## isolated Ga atom on Cl–Si(111) with one Cl bonded to every outermost Si atom
rev-vdW-DF2 results
remark: the same calculation in r2SCAN+rVV10 missed its lab check on barriers
minimum activation energy for surface diffusion by hopping: 0.136 eV

## isolated Mn adatom on graphene under 3% biaxial tensile strain
r²SCAN+rVV10 results
remark: this method missed its lab check on barriers
minimum activation energy for surface diffusion by hopping: 0.130 eV

## a single W adatom on Mo(110) with Ta in a quarter of its top layer
r²SCAN+rVV10 results
remark: not checked against measurements; the added element's arrangement is assumed
minimum activation energy for surface diffusion by hopping: 1.319 eV

## a single Ga adatom on W(110)
RPBE results
remark: the same calculation in r2SCAN+rVV10 missed its lab check on barriers
minimum activation energy for surface diffusion by hopping: 0.402 eV

## In/Au(111) (single adatom)
RPBE results
remark: the same calculation in r2SCAN+rVV10 missed its lab check on barriers
minimum activation energy for surface diffusion by hopping: 0.036 eV
exchange-mechanism migration barrier of the adatom at the surface: 0.439 eV

## Pt/Os(0001) (single adatom)
RPBE results
remark: the same calculation in r2SCAN+rVV10 missed its lab check on barriers
minimum activation energy for surface diffusion by hopping: 0.315 eV

## lone antimony adatom on otherwise adsorbate-free β-Mo2N(001)
RPBE results
remark: the same calculation in r2SCAN+rVV10 missed its lab check on barriers
minimum activation energy for surface diffusion by hopping: 1.643 eV

## a single Co adatom on Ta(110) with Pt in a quarter of its top layer
DFT (PBEsol) results
remark: not checked against measurements; the added element's arrangement is assumed
minimum activation energy for surface diffusion by hopping: 0.793 eV

## a single Ti adatom on monolayer WS2
HSE06//r²SCAN+rVV10 results
remark: the same calculation in r2SCAN+rVV10 missed its lab check on barriers; the adatom is metastable, as it's lower once it enters or rearranges the surface; it may sink or react before it hops
minimum activation energy for surface diffusion by hopping: 0.354 eV

## isolated Pt adatom on Cu(111) under 1.5% biaxial tensile strain
r²SCAN+rVV10 results
remark: not checked against measurements
minimum activation energy for surface diffusion by hopping: 0.060 eV

## Ti_1 on monolayer MoSe2
r²SCAN+rVV10 in VASP results
remark: this method missed its lab check on barriers; the program warned about an electronic state
minimum activation energy for surface diffusion by hopping: 0.410 eV

## single Mo adatom on the Al(111) surface alloy with 25 at.% Ru in the outermost layer
r²SCAN+rVV10 results
remark: not checked against measurements; the adatom is metastable, as it's lower once it enters or rearranges the surface; the adatom is partly embedded, or the surface buckles under it; functionals disagree on its spin; the added element's arrangement is assumed
minimum activation energy for surface diffusion by hopping: 1.920 eV